Computed values

formula, symmetry, case, method, remark, result
a-HfO2 (6.7 F/nm²), -, surface F atom (bonded to Hf; level with the surface's top heavy atom), r2SCAN on r2SCAN+rVV10 geometries, "one small patch, and a learned potential made the glass; the surface is metastable, as it has a lower form", Q_Bader of F (ground state) -0.67 e; Bader charge of F with the core hole (hole charge included) 0.06 e
a-Al2O3 (7.2 F/nm²), -, "F atom (in a molecule with no bond to the surface; bonded to Cl; one of 2 alike) of intact adsorbed ClF3, coverage = 0.90/nm2", r2SCAN on r2SCAN+rVV10 geometries, "one small patch, and a learned potential made the glass; the surface is metastable, as it has a lower form; partly dissociated, with a bond stretched by over 18%; a bond of the surface opens", Q_Bader of F (ground state) -0.38 e; max–min spread in initial-state F 1s chemical shifts among like atoms 0.29 eV
bare monoclinic ZrO2(-111), -, "F atom (bonded to 2 Zr of the surface) of reacted XeF2 (split into Xe (on Zr) and 2 × F (on Zr)), coverage 0.75 per nm²", r2SCAN on r2SCAN+rVV10 geometries, other products may be lower, Q_Bader of F (ground state) -0.77 e; Bader charge of F with the core hole (hole charge included) -0.01 e; Bader electron gain ΔN of the adsorbate in response to core ionization (overestimates the transferred charge) 0.22
Si(100)-(2×1) slab with one OH at the same end of every dimer in a row and one H at the opposite end, -, "F atom (in F4S, which has no bond to the surface; bonded to S; one of 2 alike) of reacted SF6 (split into F4S (with no bond to the surface) and 2 × F (on Si)), coverage = 0.85/nm2", r2SCAN on r2SCAN+rVV10 geometries, "other products may be lower; less sure, as electrons probably drifted into a level that the hole pulls down", Bader charge of F with the core hole (hole charge included) 0.05 e; Bader electron gain ΔN of the adsorbate in response to core ionization (overestimates the transferred charge) 0.29
monoclinic GaInO4Zn, "P2/m, No. 10", "fluorine–tin defect pair (F_i–Sn_Ga), Ga and Zn ordered in rows, charge 0, atom: F with 1 Sn at 2.03 Å, 2 Zn at 2.04 Å and 6 O at 2.38 to 2.45 Å, part of the defect", DFT (r2SCAN), -, QTAIM atomic charge of F in the ground state -0.79 e
"bare NiSi (010) substrate (Pnma axes, b < a, c)", -, "F atom (bonded to C; one of 6 alike) of intact adsorbed hexafluoroacetylacetone (enol), coverage = 0.89/nm2", r2SCAN on r2SCAN+rVV10 geometries, "the thin slab distorts; the surface is metastable, as it has a lower form", Q_Bader of F (ground state) -0.67 e; Bader charge of F with the core hole (hole charge included) 0.05 e; Bader electron gain ΔN of the adsorbate in response to core ionization (overestimates the transferred charge) 0.45; max–min spread in initial-state F 1s chemical shifts among like atoms 0.39 eV
Mo(110) with one threefold-site O atom per two top-layer Mo atoms (2×1 periodicity), -, "F atom (bonded to Mo, and to Mo of the surface) of intact adsorbed MoF6, coverage = 0.89/nm2", r2SCAN on r2SCAN+rVV10 geometries, "partly dissociated, with a bond stretched by over 18%; at best metastable, as a reacted form is lower; a bond of the surface opens", Q_Bader of F (ground state) -0.70 e; Bader charge of F with the core hole (hole charge included) -0.04 e; Bader electron gain ΔN of the adsorbate in response to core ionization (overestimates the transferred charge) 0.58
"hydroxylated α-cristobalite SiO2(101) (single silanols, 4.9 OH/nm²)", -, "F atom (in F4P; bonded to P; F-P 1.60 Å; one of 2 alike) of reacted PF5 (split into F4HOP (with OH from the slab, with no bond to the surface) and F (on Si)), coverage = 0.61/nm2", r2SCAN on r2SCAN+rVV10 geometries, other products may be lower, Q_Bader of F (ground state) -0.80 e; Bader charge of F with the core hole (hole charge included) 0.01 e; Bader electron gain ΔN of the adsorbate in response to core ionization (overestimates the transferred charge) 0.11